{"formula": "Ba₆Ga₃O", "sg": "P2₁, monoclinic", "xc": "DFT-r2SCAN", "logarithmic derivative of the magnetic moment with respect to volume": 0.52, "K [GPa]": 16.0}
{"formula": "FeRu₅Al₆", "sg": "Immm, orthorhombic", "xc": "DFT-r2SCAN", "logarithmic derivative of the magnetic moment with respect to volume": 0.62, "K [GPa]": 200}
{"formula": "Ti₃Cu₂Zn", "sg": "P4/mmm, tetragonal", "xc": "DFT-r2SCAN", "logarithmic derivative of the magnetic moment with respect to volume": 1.03, "K [GPa]": 130}
{"formula": "Nb4Mo3Cr", "sg": "P4/mmm", "xc": "DFT-r2SCAN", "logarithmic derivative of the magnetic moment with respect to volume": 9.80, "K [GPa]": 199}
{"formula": "La₄Pd₂N", "sg": "C2/m, monoclinic", "xc": "DFT-r2SCAN", "logarithmic derivative of the magnetic moment with respect to volume": 2.10, "K [GPa]": 62.3}
{"formula": "TaCoRhZn", "sg": "F-43m, cubic", "xc": "DFT-r2SCAN", "logarithmic derivative of the magnetic moment with respect to volume": 1.34, "K [GPa]": 213}
{"formula": "EuCuAs", "sg": "P63/mmc", "xc": "DFT-r2SCAN", "logarithmic derivative of the magnetic moment with respect to volume": 0.02, "K [GPa]": 67.3}
{"formula": "CuCdCr₄Se₈", "sg": "F-43m, cubic", "xc": "DFT-r2SCAN", "logarithmic derivative of the magnetic moment with respect to volume": 0.55, "K [GPa]": 74.8}
{"formula": "Y2TiFeSi2", "sg": "P-4m2", "xc": "DFT-r2SCAN", "logarithmic derivative of the magnetic moment with respect to volume": 0.90, "K [GPa]": 91.9}
{"formula": "Ag₂CoF₆", "sg": "P4₂/mnm, tetragonal", "xc": "r²SCAN+U", "logarithmic derivative of the magnetic moment with respect to volume": 0.11, "K [GPa]": 85.8}
{"formula": "TiMnAu₄", "sg": "P4/mmm, tetragonal", "xc": "DFT-r2SCAN", "logarithmic derivative of the magnetic moment with respect to volume": 0.67, "K [GPa]": 143}
{"formula": "CeRh2Si", "sg": "Cmcm", "xc": "DFT-r2SCAN", "logarithmic derivative of the magnetic moment with respect to volume": 1.62, "K [GPa]": 137}
{"formula": "TiPdAg₂", "sg": "P4mm, tetragonal", "xc": "DFT-r2SCAN", "logarithmic derivative of the magnetic moment with respect to volume": 1.05, "K [GPa]": 120}
{"formula": "Y2CrRuO7", "sg": "Imma", "xc": "r²SCAN+U", "logarithmic derivative of the magnetic moment with respect to volume": 0.68, "K [GPa]": 194}
{"formula": "Sr₃Ir₇Zn₂", "sg": "R-3m, rhombohedral", "xc": "DFT-r2SCAN", "logarithmic derivative of the magnetic moment with respect to volume": 6.69, "K [GPa]": 161}
{"formula": "Mn2Se3S", "sg": "P-3m1", "xc": "r²SCAN+rVV10", "logarithmic derivative of the magnetic moment with respect to volume": 0.08, "K [GPa]": 27.8}